DFT results

We ran SevenNet-l3i5 (machine-learned potential) on TiAu2Zn (P4/mmm) and found that its formation energy per atom is -0.37 eV atom⁻¹.
When trigonal Sb₄TeSe₃Cl₄ (P3m1, #156) is calculated with TM (remark: doubtful: it includes the strain energy of another functional's geometry), the formation energy per atom is -0.55 eV atom⁻¹.
When orthorhombic ScPO₄ (Cmcm, #63) is calculated with MS1, the formation energy per atom is -3.03 eV atom⁻¹.
We ran SG4 on monoclinic In₂Ga₂STe₅ (Cm, #8) (remark: doubtful: it includes the strain energy of another functional's geometry) and found that its formation energy per atom is -0.24 eV atom⁻¹.
We ran PBEsol on tetragonal PdIn₂ (I4/mcm, #140) and found that its formation energy per atom is -0.42 eV atom⁻¹.
When monoclinic Ag₃VF₇ (Cm, #8) is calculated with MS-PBEl (remark: doubtful: it includes the strain energy of another functional's geometry), the formation energy per atom is -1.69 eV atom⁻¹.
We ran PBEsol on cubic NbRuFeIn (F4̄3m, #216) and found that its formation energy per atom is -0.12 eV atom⁻¹.
When rhombohedral PbCd₄SSe₄ (R3m, #160) is calculated with mBEEF (remark: doubtful: it includes the strain energy of another functional's geometry), the formation energy per atom is -0.50 eV atom⁻¹.
When rhombohedral Ca₃SeO₆ (R3̄, #148) is calculated with HSE06, the formation energy per atom is -2.22 eV atom⁻¹.
We ran PBEsol on Ta3NbC5 (Cm) and found that its formation energy per atom is -0.14 eV atom⁻¹.
We ran RPA@r2SCAN on hexagonal AuCuIn₂ (P6̄m2, #187) and found that its formation energy per atom is 0.02 eV atom⁻¹.
We ran mBEEF on tetragonal TaNi₆Ga (P4/mmm, #123) (remark: doubtful: it includes the strain energy of another functional's geometry) and found that its formation energy per atom is -0.38 eV atom⁻¹.